DFT results

DFT-r2SCAN gives a Zn atom (bonded to 4 O; 3.93 Å from the defect) at an O vacancy holding two H (charge 0; as two H on metals; the missing O was bonded to 1 Ga and 3 Zn; nearest metals Zn at 1.9 Å, Zn at 2.0 Å, Zn at 2.5 Å, Ga at 3.2 Å and Zn at 3.3 Å) in In-Ga-Zn oxide (amorphous, 2:1:3 metal atomic ratio) (remark: such values missed their lab check; a learned potential made the glass) a C_Q (e²qQ/h) of ⁶⁷Zn of 30.7 MHz and an EFG asymmetry parameter η of 0.31. LAK on r²SCAN geometries gives a Zn atom (bonded to 4 O; 2.38 Å from the defect) at interstitial H (charge +1; as a hydroxyl; nearest metals Zn at 2.3 Å, Zn at 2.4 Å, Zn at 2.6 Å, Zn at 2.6 Å and Zn at 2.6 Å) in indium zinc oxide (amorphous, 1 In per 2 Zn) (remark: such values missed their lab check; a learned potential made the glass; the sign means little, as η is near 1) a C_Q (e²qQ/h) of ⁶⁷Zn of 15.6 MHz. DFT-r2SCAN gives a Zn atom (neighbours O at 1.91, 1.97 and 2.14 Å; H at 1.64 Å; nearest metal In at 3.03 Å; 1.64 Å from the defect) at an O vacancy holding one H (charge -1; as H on metal; the missing O was bonded to 1 In, 1 Ga and 2 Zn; nearest metals Zn at 1.6 Å, Ga at 1.7 Å, Zn at 2.0 Å, In at 2.6 Å and Zn at 3.2 Å) in amorphous In-Ga-Zn oxide (In:Ga:Zn = 4:2:3) (remark: such values missed their lab check; a learned potential made the glass; it may ionize in a larger cell; metals trap two of the electrons, and in HSE06 such forms are almost never as stable as charge +1) a C_Q (e²qQ/h) of ⁶⁷Zn of 23.6 MHz and an EFG asymmetry parameter η of 0.76. DFT-r2SCAN gives a Zn atom (bonded to 4 O at 1.92 to 2.03 Å) (the lower in coupling of 2 such) in In-Ga-Zn oxide (amorphous, 5:1:6 metal atomic ratio) (quenched structure 6, no defects) (remark: such values missed their lab check; a learned potential made the glass) a C_Q (e²qQ/h) of ⁶⁷Zn of -20.3 MHz and an EFG asymmetry parameter η of 0.89. DFT-r2SCAN predicts that a Zn atom (bonded to 3 O and 1 H; to 3 O without the defect; 1.79 Å from the defect) at interstitial H (charge -1; as H on metal; nearest metals Zn at 1.7 Å, Zn at 1.8 Å, Zn at 1.9 Å, Zn at 2.6 Å and Zn at 3.3 Å) in gallium zinc oxide (amorphous, 1 Ga per 2 Zn) (remark: such values missed their lab check; a learned potential made the glass; usually not the lowest form at this charge) has a C_Q (e²qQ/h) of ⁶⁷Zn of 22.0 MHz and an EFG asymmetry parameter η of 0.49. HSE06 on r²SCAN geometries predicts that a Zn atom (bonded to 4 O at 1.84 to 2.09 Å) in amorphous Ga-Zn oxide (Ga:Zn = 1:5) (defect-free, quenched sample 5) (remark: such values missed their lab check; a learned potential made the glass) has a C_Q (e²qQ/h) of ⁶⁷Zn of -30.7 MHz. HSE06 on r²SCAN geometries predicts that a Zn atom (bonded to 4 O at 1.87 to 2.08 Å) in gallium zinc oxide (amorphous, 1 Ga per 1 Zn) (quenched structure 3, no defects) (remark: such values missed their lab check; a learned potential made the glass) has a C_Q (e²qQ/h) of ⁶⁷Zn of -23.5 MHz. DFT-r2SCAN gives a Zn atom (bonded to 4 O; 2.93 Å from the defect) at an O vacancy holding one H (charge +1; as H on metal; the missing O was bonded to 3 Ga; nearest metals Ga at 1.7 Å, Ga at 2.1 Å, Ga at 3.0 Å, Ga at 3.0 Å and Zn at 3.1 Å) in gallium zinc oxide (amorphous, 2 Ga per 1 Zn) (remark: such values missed their lab check; a learned potential made the glass) a C_Q (e²qQ/h) of ⁶⁷Zn of -32.9 MHz and an EFG asymmetry parameter η of 0.64. HSE06 on r²SCAN geometries predicts that a Zn atom (neighbours O at 1.93, 1.98 and 2.00 Å; H at 1.62 Å; nearest metal Zn at 2.72 Å; 1.62 Å from the defect) at an O vacancy holding one H (charge -1; as H on metal; the missing O was bonded to 1 Ga and 3 Zn; nearest metals Zn at 1.9 Å, Zn at 2.0 Å, Ga at 2.1 Å, Zn at 2.7 Å and Ga at 2.8 Å) in In-Ga-Zn oxide (amorphous, 1:3:6 metal atomic ratio) (remark: such values missed their lab check; a learned potential made the glass; metals trap two of the electrons, and in HSE06 such forms are almost never as stable as charge +1; the sign means little, as η is near 1) has a C_Q (e²qQ/h) of ⁶⁷Zn of -17.7 MHz and an EFG asymmetry parameter η of 0.89. DFT-r2SCAN gives a Zn atom (bonded to 4 O; 3.30 Å from the defect) at an O vacancy (charge 0; the missing O was bonded to 2 Ga and 2 Zn; nearest metals Ga at 1.5 Å, Ga at 1.6 Å, Zn at 2.5 Å, Zn at 2.8 Å and Zn at 3.3 Å) in In-Ga-Zn oxide (amorphous, 1:1:4 metal atomic ratio) (remark: such values missed their lab check; a learned potential made the glass; includes a lasting rearrangement of the glass) a C_Q (e²qQ/h) of ⁶⁷Zn of -18.9 MHz and an EFG asymmetry parameter η of 0.75. LAK on r²SCAN geometries predicts that a Zn atom (neighbours O at 2.06, 2.07, 2.09 and 2.29 Å; H at 1.74 Å; nearest metal Zn at 2.78 Å; 1.74 Å from the defect) at an O vacancy with one H 2.3 Å away (charge -1; as H on metal; the missing O was bonded to 1 In and 3 Zn; the metals nearest to the vacant site are In at 1.9 Å, Zn at 2.0 Å, Zn at 2.2 Å, Zn at 2.2 Å and In at 3.0 Å) in indium zinc oxide (amorphous, 1 In per 1 Zn) (remark: such values missed their lab check; a learned potential made the glass; it may ionize in a larger cell; metals trap two of the electrons, and in HSE06 such forms are almost never as stable as charge +1) has a C_Q (e²qQ/h) of ⁶⁷Zn of -8.4 MHz and an EFG asymmetry parameter η of 0.40. HSE06 on r²SCAN geometries gives a Zn atom (bonded to 4 O; 2.52 Å from the defect) at an O vacancy (charge +2; the missing O was bonded to 1 In and 3 Zn; nearest metals Zn at 2.4 Å, In at 2.4 Å, Zn at 2.5 Å, Zn at 2.7 Å and Zn at 2.9 Å) in indium zinc oxide (amorphous, 1 In per 3 Zn) (remark: such values missed their lab check; a learned potential made the glass) a C_Q (e²qQ/h) of ⁶⁷Zn of 26.9 MHz. DFT-r2SCAN gives a Zn atom (with a share of the trapped electrons; neighbours O at 2.05, 2.08 and 2.34 Å; H at 2.16 Å; nearest metal Zn at 2.52 Å; 1.7 Å from the defect) at an O vacancy holding one H (charge -1; as H on metal; the missing O was bonded to 1 In and 3 Zn; nearest metals Zn at 1.7 Å, Zn at 1.9 Å, In at 2.1 Å, Zn at 2.6 Å and Zn at 2.9 Å) in indium zinc oxide (amorphous, 1 In per 5 Zn) (remark: such values missed their lab check; a learned potential made the glass; it may ionize in a larger cell; metals trap two of the electrons, and in HSE06 such forms are almost never as stable as charge +1; the sign means little, as η is near 1) a C_Q (e²qQ/h) of ⁶⁷Zn of -18.9 MHz and an EFG asymmetry parameter η of 0.94. LAK on r²SCAN geometries predicts that a Zn atom (bonded to 4 O and 1 H; to 4 O without the defect; 2.03 Å from the defect) at interstitial H (charge -1; as H on metal; nearest metals Zn at 2.0 Å, In at 2.0 Å, Zn at 2.0 Å, Zn at 2.3 Å and Zn at 3.1 Å) in indium zinc oxide (amorphous, 2 In per 1 Zn) (remark: such values missed their lab check; a learned potential made the glass; it may ionize in a larger cell; usually not the lowest form at this charge) has a C_Q (e²qQ/h) of ⁶⁷Zn of 27.1 MHz. HSE06 on r²SCAN geometries predicts that a Zn atom (bonded to 4 O at 1.90 to 2.07 Å) in In-Ga-Zn oxide (amorphous, 1:1:2 metal atomic ratio) (quenched structure 7, no defects) (remark: such values missed their lab check; a learned potential made the glass) has a C_Q (e²qQ/h) of ⁶⁷Zn of 31.3 MHz. DFT-r2SCAN gives a Zn atom (bonded to 4 O at 1.98 to 2.03 Å) in gallium zinc oxide (amorphous, 5 Ga per 1 Zn) (quenched structure 3, no defects) (remark: such values missed their lab check; a learned potential made the glass) a C_Q (e²qQ/h) of ⁶⁷Zn of 19.6 MHz and an EFG asymmetry parameter η of 0.23.